Calculated properties

| crystal | system | functional | remark | result |
|---|---|---|---|---|
| bare β-Ga2O3(010) | surface Ga atom (bonded to 4 O, and to Cl of the adsorbate; 0.3 Å below the adsorbate-free surface's top heavy atom) beside reacted ZrCl4 (split into Cl3Zr (on Ga and O) and Cl (on Ga)), coverage 0.73 per nm² | HSE06 ΔSCF on r²SCAN+rVV10 geometries | its lab check passed, but had no case like this; the surface is metastable, as it has a lower form; other products may be lower | E<sub>B</sub>(Ga 2p3/2) − E<sub>B</sub>(substrate Ga 2p3/2) 0.14 eV |
| clean GaN(10-10) surface | surface Ga atom (bonded to 3 N, and to C of the adsorbate; 0.1 Å above the adsorbate-free surface's top heavy atom; one of 2 alike) beside reacted GaMe3 (split into CH3Ga (on Ga and N) and 2 × CH3 (on Ga)), surface coverage 1.01 nm⁻² | HSE06 ΔSCF on r²SCAN+rVV10 geometries | its lab check passed, but had no case like this; other products may be lower | E<sub>B</sub>(Ga 2p3/2) − E<sub>B</sub>(substrate Ga 2p3/2) -0.03 eV |
| clean GaAs(110) surface | surface Ga atom (bonded to 3 As, and to N of the adsorbate; 0.2 Å below the adsorbate-free surface's top heavy atom) beside intact adsorbed ZrCp(NMe2)3, surface coverage 0.74 nm⁻² | PBEsol ΔSCF on r²SCAN+rVV10 geometries | its lab check passed, but had no case like this | E<sub>B</sub>(Ga 2p3/2) − E<sub>B</sub>(substrate Ga 2p3/2) -0.20 eV |
| a-InGaZnO<sub>4</sub> (6.9 OH/nm²) | surface Ga atom (bonded to 3 O, and to N of the adsorbate; 1.0 Å below the adsorbate-free surface's top heavy atom) beside the adsorbed product of the step O-H* + O-Zr(NMe2)3* → (O)2Zr(NMe2)2* + HNMe2 (earlier: Zr(NMe2)4 binds at O-H and loses NMe2 as HNMe2), surface coverage 0.86 nm⁻² | HSE06 ΔSCF on r²SCAN+rVV10 geometries | its lab check passed, but had no case like this; one small patch, and a learned potential made the glass; the surface is metastable, as it has a lower form; the product may have lower forms | E<sub>B</sub>(Ga 2p3/2) − E<sub>B</sub>(substrate Ga 2p3/2) 0.37 eV |
| clean Cu(111) surface | Ga atom (bonded to 3 F, and to Cu of the surface) of intact adsorbed GaF3, surface coverage 1.14 nm⁻² | r²SCAN ΔSCF on r²SCAN+rVV10 geometries | not checked against measurements | XPS chemical shift of Ga 2p3/2 vs. Ga bonded to 3 F in GaF<sub>3</sub>(g) (adsorbate-free surface work function added) -6.01 eV; initial-state Ga 2p3/2 binding energy shift (vs. Ga bound to 3 F in gaseous GaF<sub>3</sub>, work function of the adsorbate-free surface added) -1.92 eV; final-state (FS) term of the Ga 2p3/2 CLS (ref. Ga bound to 3 F in GaF<sub>3</sub> gas, adsorbate-free surface WF added) -4.09 eV |